DFT results

compound  symmetry  case  theory  remark  result  experiment
Fe₃CoPt₅Ni₃  P2/m, no. 10  -  MACE-MPA-0 (machine-learned potential)  -  bulk modulus B_0 215 GPa  -
MgCdTe₂  P3m1, no. 156  Sb-for-Te substitution (next to 3 Cd and 1 Mg), sublattice concentration 1/18  DFT-PBEsol  -  calculated largest energy gap near the Fermi level 1.098 eV; calculated HOMO-LUMO energy gap ΔE_HL 0.000 eV  -
Zn₃S₂Se  Imm2, no. 44  (100) surface plane, film thickness 7.6 Å  HSE06@PBE  -  calculated bandgap 3.57 eV  -
Ge₂Si  C2/m, no. 12  (100) surface plane, 11.9 Å film with H-terminated surfaces  HSE06@PBE  -  calculated bandgap 1.55 eV  -
Al₃P₂As  I4̄m2, no. 119  (100) surface plane, film thickness 7.9 Å  DFT-PBE  -  ionization potential 5.56 eV  -
GeSi₂C₂Sn  P3m1, no. 156  neutral C-on-Ge antisite, 24-site supercell  DFT-PBE  -  density of states within about 0.4 eV of the Fermi energy 0.124 states/eV per atom  -
Cd₂ZnSSe₂  I4̄m2, no. 119  (100) surface plane, film thickness 4.2 Å  r2SCAN+D3(BJ)  -  ionization potential 5.91 eV  -
TiAg  P4/nmm, no. 129  (110) surface plane, film thickness 8.0 Å  DFT (LDA)  -  mean nearest-neighbor separation 2.740 Å; slab thickness d between the centres of the outermost atoms 5.991 Å; shortest interatomic contact 2.689 Å  -
WCu₅  P6₃22, no. 182  (101̄0) surface plane, film thickness 7.7 Å  DFT-PBEsol  -  WF 4.25 eV  -
CoNiSi₄  R3̄m, no. 166  (101̄0) surface plane, film thickness 4.4 Å  DFT (LDA)  doubtful: it includes the strain energy of another functional's geometry  surface energy γ 2.08 J/m²  -
Li₃In  Fm3̄m, no. 225  Ag-for-Li substitution (next to 8 Li), sublattice concentration 1/24  DFT-PBEsol  -  a 6.557 Å; avg. dopant–NN distance (8 neighbors) 2.786 Å; lattice volume change on a per-atom basis -1.395 %  -
4H-tin disulfide  -  atomically thin sheet, 2-layer  PBEsol+D3(BJ)  -  ionization potential 6.78 eV  SnS2 (P-3m1): ionisation energy = 6.44 eV (single crystal, 300 K, slight surface contamination, possible band bending, XPS)
B-tantalum pentoxide  C2/c, no. 15  (001) surface plane, film thickness 5.4 Å  HSEsol  -  electron affinity χ 4.52 eV  Ta2O5 (phase not stated): electron affinity = 3.3 eV
In3GaSe3S  Cm  -  r2SCAN+D3(BJ)  -  formation enthalpy -0.66 eV per atom  -
nickel tungstate (NiWO₄)  P2/c, no. 13  (001) surface plane, film thickness 9.9 Å  revPBE  -  ionization potential 6.90 eV  -
BiMoN3  P4mm  sheet, 1 layer  DFT (LDA)  doubtful  ionization potential 8.51 eV  -